Simulation summary

1. Mo2 adsorbed on single-layer 1T-HfS₂, lowest-energy geometry found, no chemical reaction with the support: GGA-PBEsol (remark: the same calculation in r2SCAN+rVV10 missed its lab check; rests on an intact structure that is metastable against reacting with the surface) energy per atom to break the cluster up completely into isolated adatoms on the surface -0.46 eV, ΔE for detaching one adatom to infinite separation on the surface -0.91 eV, formation energy per atom with respect to bulk metal 2.94 eV, binding energy per atom relative to free atoms (positive = bound) 4.18 eV
2. Al(OMe)3 adsorbed on α-cristobalite SiO2(101) with 4.9 single silanols per nm², associative (non-dissociative) adsorption at 0.61 nm⁻²: ωB97M-V//r²SCAN+rVV10 (remark: the same calculation in r2SCAN+rVV10 missed its lab check; counts from the monomer, though the vapour can be largely dimers) E_ads (negative for stable adsorption) -1.86 eV
3. reaction Ni(tmeda)Cl2* + SiCl3* → Ni(tmeda)Cl* + SiCl4* on Si-terminated NiSi2(111), tmeda: tetramethylethylenediamine: rev-vdW-DF2 (remark: this method puts whole depositions too far uphill) ΔE_r (each adsorbed species calculated separately) -0.71 eV
4. Y,Ce-codoped polar orthorhombic (Pca2_1) HfO₂ with Y on 6.25% and Ce on 3.12% of the cation sites and compensating vacancies on 1.56% of the O sites, stress-free, single Hf₂₉Y₂CeO₆₃ special quasirandom structure, lowest-barrier path found without constraints for polarization reversal in 32 formula units: r²SCAN+rVV10 (remark: the saddle is unconfirmed) transition-state cell volume normalized per cation site 33.71 Å³, theoretical bandgap (at the transition state) 2.2 eV